{"formula": "gallium phosphate", "sg": "I-4, No. 82", "case": "(100) face, 9.9 Å thick film", "xc": "WC", "electron affinity [eV]": 5.21}
{"formula": "NaBiSSe", "sg": "R3m, No. 160", "case": "(11-20) face, 8.3 Å thick film", "xc": "HSE06@PBE", "electron affinity [eV]": 2.95}
{"formula": "hexagonal-diamond Ge", "sg": "P63/mmc", "case": "(11-20) surface, 4.0 Å film, hydrogen-capped", "xc": "r²SCAN", "electron affinity [eV]": 2.55}
{"formula": "silica", "case": "(0001)-oriented slab, thickness ≈ 7 Å, S substituted for the outermost O", "xc": "HSE06@PBE", "electron affinity [eV]": 3.93}